{"formula": "interstitial Ru in amorphous La₂O₃", "case": "mean of per-cell minimum-energy sites", "xc": "r²SCAN+rVV10 on r²SCAN geometries", "remark": "not checked against measurements; a learned potential made the glass", "E(3+/4+) - E_VBM [eV]": 0.96}
{"formula": "the product complex of the gas-phase ligand exchange Ti(CH3)3Cl + Al(CH3)3 → Ti(CH3)4 + Al(CH3)2Cl", "case": "singlet", "xc": "PBE0-D3(BJ)//ωB97X-D3(BJ)", "remark": "not checked against measurements", "enthalpy minus the summed enthalpies of the isolated reactants, all at 298 K [kJ/mol]": -35.1}
{"formula": "GaN", "case": "Hg-on-Ga substitution (Hg_Ga), charge 0, spin 1/2, about Cs symmetry, nucleus: N with 3 Ga at 1.90 to 1.92 Å and 1 Hg at 2.18 Å, 3.59 Å from the atom with the most spin, mean of 2 alike", "xc": "HSE", "isotropic hyperfine parameter A_iso of ¹⁴N [MHz]": 1.44, "nitrogen-14 anisotropic hyperfine parameter (A∥ − a)/2 [MHz]": 3.01, "quadrupolar coupling constant CQ for nitrogen-14 [MHz]": 0.54, "electric field gradient asymmetry parameter": 0.39, "Voronoi atomic spin population ρ [electrons]": 0.053, "Ns↑ − Ns↓ in the atom's PAW sphere [electrons]": 0.001}
{"formula": "bilayer of GaSe-type GaInS2 (S-Ga-In-S from the bottom) sliding from AbbA BaaB to AbbA CbbC stacking", "case": "atomic planes listed from the bottom, A/B/C for anions and a/b/c for cations", "xc": "r²SCAN+rVV10", "a (fixed at the monolayer value) [angstrom]": 3.709}
{"formula": "interstitial O near the interface of amorphous Al2O3 on amorphous InGa3Zn2O8", "case": "4.4 Å into the amorphous InGa3Zn2O8 from interface 1, bonded to 1 In + 2 O at charge +2, bonded to 1 Ga + 1 In + 1 Zn at charge -2", "xc": "r²SCAN", "remark": "one site in one model; its depth differs with its charge; the same calculation in HSE06 missed its lab check", "disproportionation energy U_eff for 2 D^q → D^(q+1) + D^(q−1), q = +1 [eV]": 0.19}
{"formula": "Sn transport along the coincidence interface of Cu(111) with Ru(0001)", "case": "near-coincidence match 13:12, rotated through 16.1°, Ru layer strained in plane by -2.7% and -2.7%", "xc": "GGA-PBEsol", "remark": "the same calculation in r2SCAN missed its lab check; an idealized interface", "relative energy of substitutional Sn, referenced to the most stable Sn state there [eV]": 0.00, "energy of the Sn–vacancy pair on the Cu lattice sites above the Sn ground-state configuration there [eV]": 0.59}
{"formula": "F_O defect in a-In-Ga-Zn-O with a cation ratio of In:Ga:Zn = 3:2:1", "case": "nearest neighbors of the original O atom: Ga (1.87 Å), Zn (2.04 Å), Zn (2.09 Å), In (2.10 Å), EF = EC, vs. ½F₂ and ½O₂", "xc": "r²SCAN", "remark": "a learned potential made the glass; not checked against measurements; one site in one model; includes a lasting rearrangement of the glass", "E_f (q = +1) [eV]": -1.06}
{"formula": "pristine copper (111) substrate", "case": "F atom (bonded to Si; one of 2 alike) of intact adsorbed SiF2, θ = 1.14 nm⁻²", "xc": "r²SCAN ΔSCF on r²SCAN+rVV10 geometries", "remark": "not checked against measurements", "F 1s BE shift (after adding the work function of the surface without adsorbates, reference: F attached to Si in SiF₂ vapor) [eV]": -2.85, "F 1s BE shift, initial-state part (adsorbate-free surface WF added, reference: F bonded to Si in gas-phase SiF₂) [eV]": -0.06, "F 1s BE shift due to final-state effects, referenced to F bound to Si in SiF₂ vapor (WF of the adsorbate-free surface added to the BE) [eV]": -2.79}
{"formula": "sublimation 1/2 Al2(CH2SiMe3)4(OiPr)2(s) → AlC11H29OSi2(g) (CH2SiMe3 has SMILES C[Si](C)(C)[CH2-])", "case": "molecular crystal, space group P1̄, Z = 2 in the primitive cell, hypothetical structure based on the In analogue", "xc": "r²SCAN-D4//rev-vdW-DF2", "remark": "the same calculation in rev-vdW-DF2 missed its lab check on differences between like compounds", "energy of sublimation in the static-lattice approximation [kJ/mol]": 192.9, "approximate solid-to-gas enthalpy change at 298 K (static energy change − 2RT) [kJ/mol]": 188.0}
{"formula": "Si diffusion along the Σ5 (210)[001] symmetric tilt grain boundary in bcc W", "xc": "RPBE", "remark": "the same calculation in r2SCAN missed its lab check", "migration energy of the Si interstitial or interstitialcy along [12̄0] [eV]": 2.26}
{"formula": "MFM capacitor at V = 0 (film: Pca21 Hf₀.₅Zr₀.₅O₂ (001), both electrodes: WN (0001) with W termination)", "case": "8-cation-layer film, cation-ordered, WN electrodes (NiAs structure) strained to the film's lattice, monodomain, sharp interfaces, polarization referenced to the cubic fluorite phase", "xc": "TASK on r²SCAN+rVV10 geometries", "remark": "not checked against measurements; the electrode is strained by up to 7.2%; sensitive to spin", "internal electric field along the film normal (positive along the polarization) [MV/cm]": 0.9}
{"formula": "monoclinic HfO₂", "sg": "P2₁/c", "case": "Lu–La complex (Lu_Hf–La_Hf), charge -1, spin 1/2, about C1 symmetry, nucleus: O with 1 Hf at 2.07 Å, 1 O at 2.13 Å, 1 Lu at 2.14 Å and 1 La at 2.30 Å, with the most spin", "xc": "r²SCAN on HSE06 geometries", "remark": "this charge is never the stable one", "¹⁷O quadrupole coupling constant [MHz]": -8.40, "Voronoi atomic spin population ρ [electrons]": 0.496}